Calculated properties

At the r²SCAN+rVV10 level, MoZr3Se2Te6 (P2/m, No. 10) shows a heat of formation of -0.89 eV atom⁻¹.
According to HSE06, In2Ca3O6 (I4/mmm, No. 139) has a heat of formation of -2.17 eV atom⁻¹.
At the PBEsol level, In4YLa3 (P4/mmm, No. 123) shows a heat of formation of -0.54 eV atom⁻¹.
At the HSE06 level, Al3Fe4Ge (P4/mmm, No. 123) shows a heat of formation of 0.16 eV atom⁻¹.
At the PET-OMat-S (machine-learned potential) level, ZnPt2Fe (P4/mmm, No. 123) shows a heat of formation of -0.40 eV atom⁻¹.
At the MACE-MPA-0 (machine-learned potential) level, K2Hf2O5 (C2/m) shows a heat of formation of -2.99 eV atom⁻¹.
According to r²SCAN-L, In3S4 (Cmmm, No. 65) has a heat of formation of -0.70 eV atom⁻¹.
At the WC level, SnPtBa (P2_13, No. 198) (remark: doubtful: it includes the strain energy of another functional's geometry) shows a heat of formation of -0.85 eV atom⁻¹.
At the rMS-RPBEl level, Hf3IrCoSi4 (Cm, No. 8) (remark: doubtful: it includes the strain energy of another functional's geometry) shows a heat of formation of -0.73 eV atom⁻¹.
At the PET-OMat-S (machine-learned potential) level, CoLu (R-3m, No. 166) shows a heat of formation of 0.14 eV atom⁻¹.
According to PET-OMAD-S (machine-learned potential), Ge3SSe3Te2 (P3m1, No. 156) (remark: doubtful: it includes the strain energy of another functional's geometry) has a heat of formation of -0.11 eV atom⁻¹.
According to r2SCAN, MgVN2 (P63/mmc) has a heat of formation of -1.21 eV atom⁻¹.
According to PBEsol, NbMn3Pd12 (P4/mmm) has a heat of formation of -0.27 eV atom⁻¹.
According to r2SCAN, SnSi5 (P3m1, No. 156) has a heat of formation of 0.13 eV atom⁻¹.
At the HSE06+D3(BJ) level, S2I (C2/m, No. 12) shows a heat of formation of 0.03 eV atom⁻¹.
At the HSE06 level, Al5CuAgNi (P3m1, No. 156) (remark: doubtful: it includes the strain energy of another functional's geometry) shows a heat of formation of -0.18 eV atom⁻¹.
According to r²SCAN+rVV10, Zn2BaSi (R3m, No. 160) has a heat of formation of -0.22 eV atom⁻¹.
According to optPBE-vdW, LuY3La2O9 (P3m1, No. 156) (remark: doubtful: it includes the strain energy of another functional's geometry) has a heat of formation of -3.72 eV atom⁻¹.
At the PBEsol level, Hf2Fe2In (P4/mbm) shows a heat of formation of -0.22 eV atom⁻¹.
At the SevenNet-l3i5+D3(BJ) (machine-learned potential) level, CClF3 (Cmc21) shows a heat of formation of -1.49 eV atom⁻¹.
At the HSE06 level, TaNbZn6 (P4/mmm) shows a heat of formation of -0.12 eV atom⁻¹.
According to PBEsol+D3(BJ), Ga3Pd2U (P6/mmm, No. 191) (remark: not the ground state; doubtful: it includes the strain energy of another functional's geometry) has a heat of formation of -0.40 eV atom⁻¹.
According to r²SCAN+rVV10, CrCu2Se4 (Ama2, No. 40) (remark: doubtful: it includes the strain energy of another functional's geometry) has a heat of formation of -0.18 eV atom⁻¹.
According to PBEsol+D3(BJ), Zn7HgS6Se2 (P3m1, No. 156) has a heat of formation of -0.75 eV atom⁻¹.
At the HSE06 level, ordered Sn0.4Ge0.6Te (R-3m, No. 166) (remark: doubtful: it includes the strain energy of another functional's geometry) shows a heat of formation of -0.11 eV atom⁻¹.
At the r²SCAN+SOC level, Cu2B2S2TeSe (C2, No. 5) shows a heat of formation of -0.20 eV atom⁻¹.
At the vdW-DF3-opt1 level, Cu2CaSe2 (P-3m1, No. 164) (remark: doubtful: it includes the strain energy of another functional's geometry) shows a heat of formation of -0.85 eV atom⁻¹.
According to SevenNet-0 (machine-learned potential), Sb4Ta2O11 (P-1, No. 2) has a heat of formation of -1.99 eV atom⁻¹.
At the MACE-MPA-0 (machine-learned potential) level, V3NP (I4/mcm, No. 140) shows a heat of formation of -0.80 eV atom⁻¹.
At the HSE06 level, Mn3STe2 (P3m1, No. 156) (remark: doubtful: it includes the strain energy of another functional's geometry) shows a heat of formation of -0.77 eV atom⁻¹.
According to SCAN, AgCo2S4 (Fd-3m, No. 227) (remark: doubtful: it includes the strain energy of another functional's geometry) has a heat of formation of -0.47 eV atom⁻¹.
At the vdW-DF-cx level, SnP4S7 (P-3m1) shows a heat of formation of -0.19 eV atom⁻¹.